crystal & symmetry & system & method & remark & result \\
\hline
Cd$_{2}$SeS & Cmmm, no. 65 & - & DFT-r2SCAN & - & Θ$_{D}$ (elastic) 165.9 K \\
CrW & - & (001) film, about 12 Å thick & DFT-HSE06 & - & calculated energy gap 0.0 eV \\
RhNaRb$_{2}$Cl$_{6}$ & P$\bar{3}$m1, no. 164 & (10$\bar{1}$0) surface plane, 12.0 Å film & DFT-HSE06 & - & conduction band minimum below the vacuum level 2.9 eV \\
AgRh3NiPt4 & Fmm2 & - & r²SCAN+rVV10 & - & N(E) within ~0.4 eV of E$_{F}$ 1.087 states/eV per atom; spin polarization around the Fermi energy -30.13 %; maximum site-projected spin moment 1.107 μ_B \\
Ba4PtAg2 & C2/m & - & MACE-MPA-0 (machine-learned potential) & - & lowest q = 0 optical phonon frequency ν$_{opt}$ (minus sign if imaginary) 38.49 cm-1 \\
Sn$_{4}$Rh$_{3}$ & C2/m, no. 12 & (100) surface plane, 18.8 Å film & DFT-r2SCAN & - & nearest-neighbor distance averaged over all atoms 2.645 angstrom; slab thickness d between the centres of the outermost atoms 17.61 angstrom; closest atom–atom distance 2.582 angstrom \\
HgCdMg$_{2}$Te$_{4}$ & P3m1, no. 156 & (11$\bar{2}$0) surface plane, 11.4 Å film & DFT-r2SCAN & - & conduction band minimum below the vacuum level 3.8 eV \\
YB$_{2}$C & Pbam, no. 55 & (100) surface plane, 10.0 Å film & DFT-HSE06 & doubtful: it includes the strain energy of another functional's geometry & specific surface energy 2.6 J m⁻² \\